Calculated properties

AsB₄P₂Sb (space group R3m, rhombohedral) by PBEsol (remark: doubtful: the gap is so narrow that the bands may be inverted) => electron effective mass 0.31 electron masses
GeMgS₂ (space group R3̄m, rhombohedral) by GLLB-SC (remark: doubtful) => electron effective mass 0.34 electron masses
CdMgO₂ (space group I4̄2d, tetragonal) by r2SCAN => electron effective mass 0.27 electron masses
In₆SSe₂Te₃ (space group P1, triclinic) by vdW-DF3-opt2 => electron effective mass 0.16 electron masses
Cd₆SSe₃Te₂ (space group C2, monoclinic) by r2SCAN+D4 => electron effective mass 0.10 electron masses
SrPbMgO2ICl (space group Cm) by MGGAC => electron effective mass 0.66 electron masses
HfSeH2 (space group I4mm) by LDA+SOC => electron effective mass 0.41 electron masses
Al₂Ga₂P₃Sb (space group Cmm2, orthorhombic) by r2SCAN+SOC => electron effective mass 0.22 electron masses
KLiS (space group P6̄m2, hexagonal) by WC => electron effective mass 0.34 electron masses
Li2In2STe3 (space group C2) by optB88-vdW => electron effective mass 0.21 electron masses
As₂Mg (space group I4₁22, tetragonal) by WC => electron effective mass 0.13 electron masses
LaBiO2Se (space group I4mm) by PBEsol => electron effective mass 0.23 electron masses